formula & symmetry & theory & result \\
\hline
TlPt$_{2}$Se$_{3}$ & P-3m1 & r²SCAN & max. phonon frequency 224 1/cm; highest Γ-point LO phonon wavenumber 224 1/cm; average phonon frequency ⟨ω⟩ 137 1/cm; equivalent Debye temperature for the first phonon frequency moment 263 K; largest phonon band gap 7 1/cm; E$_{ZPE}$ 25.5 meV/atom \\
SrYCuS$_{3}$ & Pnma & r²SCAN & max. phonon frequency 317 1/cm; highest Γ-point LO phonon wavenumber 317 1/cm; average phonon frequency ⟨ω⟩ 181 1/cm; equivalent Debye temperature for the first phonon frequency moment 347 K; largest phonon band gap 13 1/cm; E$_{ZPE}$ 33.6 meV/atom \\
Ca$_{2}$HfMoO$_{6}$ & P2$_{1}$/c & r²SCAN+U & max. phonon frequency 792 1/cm; average phonon frequency ⟨ω⟩ 331 1/cm; equivalent Debye temperature for the first phonon frequency moment 635 K; largest phonon band gap 71 1/cm; E$_{ZPE}$ 61.5 meV/atom; specific isochoric heat capacity c$_{v}$ at T = 298 K 0.439 kJ/(kg K) \\
InGaS$_{3}$ & P6$_{1}$ & r²SCAN & max. phonon frequency 392 1/cm; highest Γ-point LO phonon wavenumber 392 1/cm; average phonon frequency ⟨ω⟩ 211 1/cm; equivalent Debye temperature for the first phonon frequency moment 404 K; largest phonon band gap 11 1/cm; E$_{ZPE}$ 39.2 meV/atom \\